First-principles data

La5PSb4 [I4/mmm], (110) surface, 12.7 Å film by LDA => density of states within about 0.2 eV of the Fermi level 0.131 states/eV per atom